First-principles data

r²SCAN run on A15 Nb3Sn (Pm-3n), Ag substituting for Sn, 1 in 8 finished: cell parameter a = 5.295 Å, average nearest-neighbor distance at the 12-coordinate dopant site = 2.957 Å, atomic volume change ΔΩ/Ω_0 = -0.540 %
PBEsol run on tetragonal Lu3Ru2Ni (P4/mmm, No. 123) finished: bulk modulus B_0 = 128 GPa